DFT results

r2SCAN+rVV10 run on hexagonal ZnPbS2 in P63mc, cell parameters taken from PbZnSe2 finished: calculated smallest direct gap = 1.826 eV
r2SCAN+rVV10 run on rhombohedral Sc3GaO6 in R3, (0001) in-plane biaxial strain of +1% finished: calculated smallest direct gap = 4.891 eV
r2SCAN run on InGaTe2, sheet finished: calculated smallest direct gap = 1.744 eV
HSE06 run on CuAu-type GaInAs2 finished: calculated smallest direct gap = 0.673 eV [observed: Ga0.5In0.5As (alloy, F-43m): band gap = 0.72 eV (polycrystal, 300 K, direct, n = 5e16 to 2.5e18 cm-3, photoconductivity)]
PBEsol+D3(BJ) run on trigonal GeCSi2O8 in P3, 15 GPa finished: calculated smallest direct gap = 4.578 eV
LAK run on tetragonal Ti2SnBa3O9 in P4/mmm finished: calculated smallest direct gap = 2.592 eV
PBE run on orthorhombic Pb2ZrTiO6 (lead zirconate titanate 50/50) in Amm2 finished: calculated smallest direct gap = 2.845 eV
B3LYP run on tetragonal HgCdBr2I2 in P-4m2, -0.5% uniaxial deformation along [110] finished: calculated smallest direct gap = 2.454 eV